First-principles data

CrO₁₂W₃ (space group Cm, No. 8), under biaxial strain of +2% in the (001) plane; MACE-MPA-0 (machine-learned potential); cell volume per atom: 14.6 Å3/atom
SrIr2P2 (space group I4/mmm); rSCAN; D(E) averaged from about 0.2 eV below to about 0.2 eV above EF: 0.378 states/eV per atom